- 6.25 cat.% Y-doped tetragonal ZrO2 (P42/nmc) with 1.56% compensating plus 1.56% uncompensated vacancies on the O sites, σ = 0, single SQS configuration, Zr30Y2O62: LDA (remark: the same calculation in r2SCAN+rVV10 missed its lab check) ⟨ε^S⟩, static relative permittivity 35.2, smallest eigenvalue of the static εr tensor at zero strain change 24.1, ε2^S (static, ε1^S ≤ ε2^S ≤ ε3^S, principal values) 38.5, highest principal static k value at fixed strain 43.2
- reaction Ni(tmeda)Cl2* → Ni(CH3N(CH2)CH2CH2N(CH3)CH3)Cl2* + H* on Al/Ni-terminated NiAl(110) precovered with 6.1 Cl per nm², 1.64 nm² cell, tmeda: tetramethylethylenediamine: harmonic transition-state theory on rev-vdW-DF2 (remark: this method missed its lab check on clean surfaces' barriers; the search may have missed a lower arrangement of the layer; the barrier may be too low, as DFT didn't follow the whole path; may be too fast, as any rise to the separated fragments isn't counted) log10 of the rate constant of the forward reaction in s⁻¹ at 200 °C 2.0, log10 of the rate constant of the forward reaction in s⁻¹ at 300 °C 4.0, log10 of the rate constant of the forward reaction in s⁻¹ at 400 °C 5.5
- cyclo[C(C(CH)(CH3))CHCHC(CH3)CHCH] adsorbate on the (0001) surface of ruthenium: RPBE//rev-vdW-DF2 (remark: the same calculation in rev-vdW-DF2 missed its lab check) formation energy w.r.t. CH4(g) + H2(g) 10.40 eV
- AlN (P63mc), wurtzite structure, in uniaxial strain normal to (11-20), lateral lattice held: HSE06 on r2SCAN geometries (remark: not checked against measurements; in r2SCAN an instability sets in before the peak) estimated ideal uniaxial strength with fixed lateral dimensions (stress at the r2SCAN peak strain) 51.9 GPa
- amorphous In-Ga-Zn-O (In:Ga:Zn = 1:3:6), 13 O atoms (those within 4 Å of the defect) at an O vacancy (charge 0; the missing O was bonded to 1 In, 1 Ga and 1 Zn; nearest metals Ga at 1.7 Å, In at 1.8 Å, Zn at 2.5 Å, Zn at 3.3 Å and Zn at 3.5 Å): r2SCAN (remark: not checked against measurements; a learned potential made the glass) initial-state contribution to the mean oxygen 1s binding-energy shift from the same atoms in the absence of the defect 0.01 eV
- Al1 Sc1 (Pm-3m, No. 221), neutral Al vacancy (V_Al), with pure aluminum as the reservoir for the removed atom: PBEsol on rescaled r2SCAN geometries (remark: not checked against measurements) formation energy E_f 1.54 eV
- gas-phase reaction InMe2Cl + HF → InMeFCl + CH4: transition-state theory on ωB97M(2)//PBE0-D3(BJ) (remark: not checked against measurements; the barrier from the reactants' complex may be much higher) base-10 logarithm of the per-molecule reaction rate in s⁻¹ at 200 °C and p(co-reactant) = 100 Pa -0.3, base-10 logarithm of the per-molecule reaction rate in s⁻¹ at 300 °C and p(co-reactant) = 100 Pa 0.3, base-10 logarithm of the per-molecule reaction rate in s⁻¹ at 400 °C and p(co-reactant) = 100 Pa 0.8
- amorphous indium gallium zinc oxide (In:Ga:Zn = 1:1:4 in atomic ratio) with interstitial hydrogen, Fermi level at the conduction band edge, relative to ½H2: DD-PBE0 (remark: a learned potential made the glass; not checked against measurements) standard deviation among samples of the formation energy at the energetically most favorable site, charge +1 0.15 eV, standard deviation across samples of the formation energy at the most stable site in charge state -1 (hydride only for charge -1) 0.23 eV
- CF2 adsorbed on bare Ir(111), coverage 0.98 per nm², intact: r2SCAN+rVV10 net charge of the adsorbed species by Bader partitioning -0.33 e, Φ(with adsorbate) − Φ(without adsorbate) 0.15 eV
- 2H-MoS2 (P63/mmc) with As on 2.08% of the S sites (7.7×10²⁰ cm⁻³), bulk layered crystal, periodic array of neutral dopants, at the undoped r2SCAN+rVV10 lattice, no spin-orbit coupling: r2SCAN on r2SCAN+rVV10 geometries (remark: the same calculation in HSE06 missed its lab check) c-axis optical mass m*_opt (undoped host, rigid bands, same hole concentration) 1.07 m_e, conductivity effective mass perpendicular to c for the undoped host with rigid bands at the same hole concentration 0.781 m_e
- bare Mo(110) surface, tetrakis(dimethylamido)hafnium adsorbed on a full inhibitor layer of ethanol (bound by EtOH → C2H5O* + ½ H2; 5.9 per nm²), cell footprint 1.54 nm², gas pressure set to 10 Pa: transition-state theory on rev-vdW-DF2//r2SCAN+rVV10 (remark: not checked against measurements; with estimated vibrations) base-10 logarithm of the equilibrium fractional coverage of the intact adsorbate at 250 °C, without reactions -10.8
- splitting of surface-bound SiBr2 into surface-bound SiBr and one bromine adatom on the silicon/titanium-terminated (131) face of C54 TiSi2 (a-axis shortest, c-axis longest): optB88-vdW//rev-vdW-DF2 (remark: the same calculation in rev-vdW-DF2 missed its lab check; no saddle, as the path falls straight to the products; a reactant or product has no intact minimum) highest energy on the proposed pathway, relative to the vapour-phase reactant -3.59 eV